First-principles data

When bulk SnO2 (rutile, P42/mnm) is measured, the band gap is 3.59 eV (direct forbidden). According to PBE0@PBE, the (001) tetragonal rutile tin(IV) oxide surface (thickness t = 6.4 Å) has a theoretical band gap of 3.22 eV.
At the r2SCAN+D3(BJ) level, a V_N⁰ center (site 2 of 2) in beta-trigermanium tetranitride (28-atom simulation cell) (remark: doubtful: the moment doesn't fit the electron count, so bands are partly filled on this k-mesh) shows a net spin moment of the cell of 0.518 μB and a largest spin moment on one atom of 0.035 μB.
At the DFT-LDA level, CuLa₂Si (space group No. 123) shows a density of states within about 0.2 eV of the Fermi level of 0.767 states/eV per atom.
At the PBE+D3(BJ) level, a sheet of InGaSe3 (space group R3m) (2 layers) shows a cleavage energy of 0.43 J/m2.
According to PBE+D3(BJ), a sheet of PbZnSeTe (space group R3m) (4 layers) (remark: doubtful) has an ionization potential of 5.02 eV.
At the MACE-MPA-0 (machine-learned potential) level, a V_Zn⁰ center in ZnMgO₂ (space group No. 156) (36 atoms per supercell, pure elements as reference) shows a formation energy of 4.13 eV.
According to WC, the (100) SnGeO₄ surface (space group No. 65) (thickness t = 6.5 Å) has a surface energy of 1.01 J/m2.
According to r2SCAN+SOC, a Cl_S center in tetragonal platinous sulfide ((001)-oriented, in-plane biaxial strain of -0.75%, 1 of 16 sites doped) (remark: doubtful: it includes the strain energy of another functional's geometry) has a substitution energy of 1.86 eV.
At the DFT (PBE) level, Si₆Sn₅Ge (space group No. 157) (remark: doubtful: it includes the strain energy of another functional's geometry) shows an energy of mixing from SiGe and SiSn in the P-6m2 structure of 8.666 meV/atom.
At the DFT (PBEsol) level, Mo₂WC₃ (space group No. 8) shows a formation energy of -0.23 eV/atom.
At the MACE-MPA-0 (machine-learned potential) level, Sn₃SrBa₂O₉ (space group No. 164) shows a shear modulus (Hill average) of 83.12 GPa, a Young's modulus (Hill average) of 206.8 GPa, a highest zone-centre vibration of the computed cell of 710.3 cm⁻¹ and an energy of mixing from BaSnO3 and SrSnO3 in the Pm-3m structure of 1.737 meV/atom.
According to DFT (PBEsol), the (100) surface of LiGaS2 (space group Pna21) (13.1 Å film) has a surface energy of 0.55 J/m2.
According to DFT (PBEsol), Mg substituting for Li (12-fold site) in Li4CaN2 (space group I41/amd) (6.25% Mg) has a theoretical widest gap near the Fermi level of 0.858 eV and a theoretical gap between filled and empty levels of 0.000 eV.
According to DFT (PBEsol), the (100) surface of LaFeGe3 (space group I4mm) (8.6 Å film) has a surface energy of 1.27 J/m2.
At the DFT (PBEsol) level, the (110) surface of B2 MgAu (space group Pm-3m) (6.9 Å film) shows a surface energy of 0.97 J/m2.
At the HSE06@PBE level, the (11-20) Pb₂SeTe surface (space group No. 166) (thickness t = 9.0 Å) shows an electron affinity of 3.63 eV.